formula & space group & system & method & remark & result \\
\hline
chalcopyrite magnesium silicon diphosphide & - & Ir$_{Si}$, 1-in-10 replacement & PBEsol & doubtful & net spin magnetic moment per cell 0.435 μB; maximum local spin moment 0.116 μB \\
MgMn$_2$P$_2$O$_8$F$_2$ & P$\bar{1}$ & Si$_{P}$, 1-in-4 replacement & PBEsol & - & net spin magnetic moment per cell 1 μB; maximum local spin moment 3.243 μB \\
zircon-type ScVO4 & I41/amd & Te substituting for V, 1 in 8 & r2SCAN+rVV10 & - & net spin magnetic moment per cell 1 μB; maximum local spin moment 0.159 μB \\
Ti$_3$GeO$_8$ & P$\bar{4}$m2 & Ta$_{Ti}$ (site 1 of 2), 1-in-12 replacement & WC & doubtful: the k-mesh, or the interpolation on it, may be too coarse & net spin magnetic moment per cell 0.370 μB; maximum local spin moment 0.050 μB \\
MnAu14Ge & Amm2 & neutral Au vacancy (site 5 of 7), 32-atom cell & HISS & doubtful & net spin magnetic moment per cell 8.994 μB \\
wolframite-type scandium orthotantalate & - & Ni$_{Sc}$, 1-in-8 replacement & LDA+U & - & net spin magnetic moment per cell 3 μB; maximum local spin moment 2.033 μB \\
CsGaS$_3$ & P2$_1$/c & Sn$_{Ga}$, 1-in-8 replacement & r2SCAN+rVV10 & - & net spin magnetic moment per cell 1 μB; maximum local spin moment 0.188 μB \\
Fr5CuO2Po & P4/mmm & Cl substituting for Po, 1 in 4 & r²SCAN & doubtful: the moment doesn't fit the electron count, so bands are partly filled on this k-mesh & net spin magnetic moment per cell 0.751 μB; maximum local spin moment 0.005 μB \\
Mg2SiO4 & P-3m1 & In substituting for Si, 1 in 6 & r2SCAN+rVV10 & - & net spin magnetic moment per cell 1 μB; maximum local spin moment 0.217 μB \\
Pt$_4$S$_4$Se$_3$Te & P3m1 & Cr$_{Pt}$ (next to 6 Se), 1-in-12 replacement & sX-LDA & - & net spin magnetic moment per cell 2.615 μB; maximum local spin moment 3.609 μB \\
CaFAt & - & Lu$_{Ca}$ in a sheet, 1-in-8 replacement & PBEsol & doubtful: the moment doesn't fit the electron count, so bands are partly filled on this k-mesh & net spin magnetic moment per cell 0.778 μB; maximum local spin moment 0.159 μB \\
Cd6STe5 & P3m1 & neutral Cd vacancy (site 1 of 6), 36-atom cell & r²SCAN & doubtful: the moment doesn't fit the electron count, so bands are partly filled on this k-mesh & net spin magnetic moment per cell 0.651 μB; maximum local spin moment 0.086 μB \\
Ti$_4$SnTe$_8$ & R$\bar{3}$m & N$_{i}^{×}$, 26-atom supercell & LDA & doubtful & net spin magnetic moment per cell 0.000 μB; maximum local spin moment 0.000 μB \\
Na$_2$SrSnCl$_6$ & R3 & V$_{Cl}^{×}$ (site 1 of 2), 30-atom supercell & PBEsol & - & net spin magnetic moment per cell 1 μB; maximum local spin moment 0.280 μB \\
Mg$_6$VCrO$_8$ & P4/mmm & Vac$_{O}^{×}$ (next to 2 Cr and 4 Mg), 32-atom supercell & HSE12s & - & net spin magnetic moment per cell 2 μB; maximum local spin moment 3.364 μB \\
ZrSnPt2S8 & P-3m1 & neutral Sn-on-S antisite (site 2 of 4), 36-atom cell & rev-vdW-DF2 & doubtful & net spin magnetic moment per cell 0.106 μB; maximum local spin moment 0.013 μB \\